1. titanium monosilicide (Pnma), self-supporting film (orientation (010), thickness 0.73 nm), 4 atomic layers thick, [001] transport direction, T = 300 K: r2SCAN (remark: not checked against measurements; very sensitive to the Fermi level) ratio to the bulk's ballistic conductance per area 1.08, ratio to the bulk's conductivity (at the same constant relaxation time) 0.614